Relaxed structures from a DFT study of the aqueous cleavage of the Si-N bond of Si(NH2)3-NH2 (a cluster model of silicon nitride) by acetic acid; 3 further explicit waters

They can include metastable forms and fragments. Learned potentials proposed many of the starting structures.

An intermediate (2 C, 18 H, 4 N, 5 O and 1 Si atoms, singlet), relaxed in B3LYP-D4 in a continuum of water:
30
pbc="F F F"
N 0.852 -0.34 1.861
Si 0.73 -1.217 0.283
N 0.673 -2.114 -1.586
N 1.748 -2.52 0.754
N -1.054 -1.335 0.246
O -2.149 0.833 -0.692
C -2.041 1.895 0.082
C -2.629 3.145 -0.516
O -1.5 1.863 1.186
O -0.118 1.04 -2.807
O 3.372 0.665 2.243
O 1.304 0.097 -0.636
H 0.649 -0.924 2.675
H 0.21 0.455 1.915
H 0.318 -3.075 -1.574
H 0.088 -1.59 -2.243
H 2.434 0.304 2.123
H 2.14 -2.576 1.689
H 3.266 1.444 2.808
H -1.467 -2.075 -0.325
H 1.952 -3.348 0.204
H -3.676 2.963 -0.805
H -2.571 3.98 0.191
H -2.075 3.397 -1.435
H 0.458 0.733 -2.068
H -0.994 1.069 -2.385
H 1.615 0.836 -0.092
H 1.608 -2.15 -2.001
H -1.461 -1.416 1.179
H -1.682 -0.039 -0.273
